First-principles data

GGA-PBE run on BC₂N (Pmm2), neutral nitrogen antisite on the boron site (N_B), supercell size: 32 atoms, reference: pure elements (remark: doubtful: it includes the strain energy of another functional's geometry) finished: defect formation energy = 6.31 eV